First-principles data

crystal & symmetry & theory & result \\
\hline
SrPb2PtO6 & P21/c & DFT-r2SCAN & R(450 nm) 22 %; R(550 nm) 17 %; R(633 nm) 14 %; R(650 nm) 15 % \\
SrCu2Zn & Pmmn & DFT-r2SCAN & width of the energy range where the principal components of Re ε differ in sign 0.10 eV; absorptive part ε_2 of the interband dielectric function averaged from 800 to 2500 nm 17 \\
ordered Ta1.5Nb1.5Rh & Pmm2 & DFT-r2SCAN & ε″ (interband, 0.5 eV) 90; ε″ (interband, 0.75 eV) 74; ε″ (interband, 1 eV) 55; ε″ (interband, 1.25 eV) 52; ε″ (interband, 1.5 eV) 50; ε″ (interband, 2 eV) 37 \\
Li2MgHgF8 & Cmmm & r2SCAN shifted to the HSE06 gap & refractive index n_a at 589 nm 5.77; index of refraction for b-polarized light (589 nm) 2.09; index of refraction along c at a wavelength of 589 nm 2.66 \\
KAsH & C2/m & DFT-r2SCAN & average Bader charge of K 0.79 e; average Bader charge of As -0.43 e; average Bader charge of H -0.36 e \\
KHfF5 & Immm & DFT-r2SCAN & m_e*[100] 0.98 mₑ; conduction-band effective mass along b 42 mₑ \\
CoFeAlO4 & P41 & r2SCAN+U & zz component of the Co electric-field-gradient tensor in its principal axis system 10.2 ×10²¹ V/m²; asymmetry parameter of the electric field gradient at Co 0.76; magnitude of e²qQ/h at the Co site 104 MHz; highest ν_NQR(Co) 20.9 MHz; zz component of the Fe electric-field-gradient tensor in its principal axis system -2.49 ×10²¹ V/m²; asymmetry parameter of the electric field gradient at Fe 0.98 \\
YRu2GeSi & I4mm & DFT-r2SCAN & bulk modulus K 153 GPa \\